DFT results

Q: What does r2SCAN+rVV10 give for the reaction C3H9OSi* + H2 → C3H10OSi + H* at a full inhibitor layer of hexamethyldisilazane (bound by SiMe3(NHSiMe3) + H* → SiC3H9* + SiC3H11N; 2.7 per nm²) on amorphous Al2O3 with 7.2 OH per nm² (1.11 nm² cell) (remark: one patch of a glass that a learned potential made; the slab has a lower form)?
A: The Bader charge of the reacting Al atom at the transition state is 2.59 e and the Bader charge of the reacting O atom at the transition state is -1.54 e.